## SnSi$_{3}$C$_{4}$ in No. 215, uniaxially strained by -1.6% along [111]
LDA results
electron band mass: 0.58 m_e